First-principles data

Ag₄SiGeSe₆ (Cm, monoclinic), same cell size and shape as Ag₄SiGeS₆ | SCAN+rVV10 | electronic density of states near the Fermi level (within about 0.4 eV) 0.065 states/eV per atom
half-Heusler ZrPtSn, -1.5% strain applied along the [001] axis | PET-OMAD-S (machine-learned potential) | E_strained − E_unstrained 2.082 meV per atom | σ (uniaxial, tension positive) -2.146 GPa